When Na₂GdCl₅ in Pnma is calculated with r2SCAN meta-GGA, the root-mean-square displacement of sodium atoms along a at 298 K is 0.189 angstrom, the rms displacement of Na along the b axis at 298 K is 0.222 angstrom, the √⟨u_c²⟩ of Na at 298 K is 0.230 angstrom, the root-mean-square displacement of gadolinium atoms along a at 298 K is 0.119 angstrom, the rms displacement of Gd along the b axis at 298 K is 0.101 angstrom and the √⟨u_c²⟩ of Gd at 298 K is 0.115 angstrom.
When K₃Y₂ScS₆ in C2/m is calculated with r2SCAN+rVV10, the root-mean-square displacement of potassium atoms along a at 298 K is 0.123 angstrom, the rms displacement of K along the b axis at 298 K is 0.122 angstrom, the √⟨u_c²⟩ of K at 298 K is 0.108 angstrom, the root-mean-square displacement of yttrium atoms along a at 298 K is 0.082 angstrom, the rms displacement of Y along the b axis at 298 K is 0.081 angstrom and the √⟨u_c²⟩ of Y at 298 K is 0.091 angstrom.
When AgZn₂GaS₄ in I4̄2m is calculated with r2SCAN meta-GGA, the √⟨u_c²⟩ of S at 298 K is 0.099 angstrom and the rms displacement of S perpendicular to c at 298 K is 0.096 angstrom.
We ran r2SCAN meta-GGA on Tutton salt Tl₂Mg(SeO₄)₂·6H₂O and found that its root-mean-square displacement of thallium atoms along a at 298 K is 0.186 angstrom, its rms displacement of Tl along the b axis at 298 K is 0.183 angstrom, its √⟨u_c²⟩ of Tl at 298 K is 0.189 angstrom, its root-mean-square displacement of magnesium atoms along a at 298 K is 0.136 angstrom, its rms displacement of Mg along the b axis at 298 K is 0.134 angstrom and its √⟨u_c²⟩ of Mg at 298 K is 0.128 angstrom.
We ran r2SCAN meta-GGA on GdRuO4 in C2/c and found that its root-mean-square displacement of oxygen atoms along a at 298 K is 0.077 angstrom, its rms displacement of O along the b axis at 298 K is 0.077 angstrom and its √⟨u_c²⟩ of O at 298 K is 0.078 angstrom.
When BaCu₃O₄ in Cmmm is calculated with r2SCAN meta-GGA, the root-mean-square displacement of oxygen atoms along a at 298 K is 0.076 angstrom, the rms displacement of O along the b axis at 298 K is 0.075 angstrom and the √⟨u_c²⟩ of O at 298 K is 0.152 angstrom.
When Ga₃AlP₄ in I4̄2m is calculated with r2SCAN meta-GGA, the √⟨u_c²⟩ of Ga at 298 K is 0.083 angstrom, the rms displacement of Ga perpendicular to c at 298 K is 0.083 angstrom, the √⟨u_c²⟩ of Al at 298 K is 0.082 angstrom, the rms displacement of Al perpendicular to c at 298 K is 0.083 angstrom, the √⟨u_c²⟩ of P at 298 K is 0.077 angstrom and the rms displacement of P perpendicular to c at 298 K is 0.078 angstrom.
We ran r2SCAN+U on perovskite yttrium orthochromite and found that its root-mean-square displacement of yttrium atoms along a at 298 K is 0.060 angstrom, its rms displacement of Y along the b axis at 298 K is 0.065 angstrom, its √⟨u_c²⟩ of Y at 298 K is 0.065 angstrom, its root-mean-square displacement of chromium atoms along a at 298 K is 0.053 angstrom, its rms displacement of Cr along the b axis at 298 K is 0.052 angstrom and its √⟨u_c²⟩ of Cr at 298 K is 0.054 angstrom.
When Ba₂FeO₄ in P2₁/c is calculated with r2SCAN+U, the root-mean-square displacement of oxygen atoms along a at 298 K is 0.120 angstrom, the rms displacement of O along the b axis at 298 K is 0.114 angstrom and the √⟨u_c²⟩ of O at 298 K is 0.127 angstrom.
When BaSr₂Ca₂F₁₀ in I4/mmm is calculated with r2SCAN meta-GGA, the √⟨u_c²⟩ of Ba at 298 K is 0.080 angstrom, the rms displacement of Ba perpendicular to c at 298 K is 0.085 angstrom, the √⟨u_c²⟩ of Sr at 298 K is 0.081 angstrom, the rms displacement of Sr perpendicular to c at 298 K is 0.081 angstrom, the √⟨u_c²⟩ of Ca at 298 K is 0.087 angstrom and the rms displacement of Ca perpendicular to c at 298 K is 0.088 angstrom.
When CrSnO(BO₃) in Pnma is calculated with r2SCAN+U, the root-mean-square displacement of boron atoms along a at 298 K is 0.076 angstrom, the rms displacement of B along the b axis at 298 K is 0.064 angstrom, the √⟨u_c²⟩ of B at 298 K is 0.074 angstrom, the root-mean-square displacement of oxygen atoms along a at 298 K is 0.088 angstrom, the rms displacement of O along the b axis at 298 K is 0.066 angstrom and the √⟨u_c²⟩ of O at 298 K is 0.082 angstrom.
When FeGaRuO₆ in P3̄1c is calculated with r2SCAN+U, the √⟨u_c²⟩ of O at 298 K is 0.074 angstrom and the rms displacement of O perpendicular to c at 298 K is 0.071 angstrom.
When NdNi₂Al₃ in P6/mmm is calculated with r2SCAN meta-GGA, the √⟨u_c²⟩ of Nd at 298 K is 0.069 angstrom, the rms displacement of Nd perpendicular to c at 298 K is 0.072 angstrom, the √⟨u_c²⟩ of Ni at 298 K is 0.072 angstrom, the rms displacement of Ni perpendicular to c at 298 K is 0.101 angstrom, the √⟨u_c²⟩ of Al at 298 K is 0.081 angstrom and the rms displacement of Al perpendicular to c at 298 K is 0.075 angstrom.
When Ca3MnO4 in C2/m is calculated with r2SCAN+U, the root-mean-square displacement of calcium atoms along a at 298 K is 0.070 angstrom, the rms displacement of Ca along the b axis at 298 K is 0.068 angstrom, the √⟨u_c²⟩ of Ca at 298 K is 0.070 angstrom, the root-mean-square displacement of manganese atoms along a at 298 K is 0.084 angstrom, the rms displacement of Mn along the b axis at 298 K is 0.093 angstrom and the √⟨u_c²⟩ of Mn at 298 K is 0.088 angstrom.
We ran r2SCAN+rVV10 on MgZnSe2 in Pmc21 and found that its root-mean-square displacement of selenium atoms along a at 298 K is 0.112 angstrom, its rms displacement of Se along the b axis at 298 K is 0.112 angstrom and its √⟨u_c²⟩ of Se at 298 K is 0.110 angstrom.
When YCrSeO₆ in P3̄1c is calculated with r2SCAN+U, the √⟨u_c²⟩ of Y at 298 K is 0.059 angstrom, the rms displacement of Y perpendicular to c at 298 K is 0.071 angstrom, the √⟨u_c²⟩ of Cr at 298 K is 0.068 angstrom, the rms displacement of Cr perpendicular to c at 298 K is 0.053 angstrom, the √⟨u_c²⟩ of Se at 298 K is 0.059 angstrom and the rms displacement of Se perpendicular to c at 298 K is 0.051 angstrom.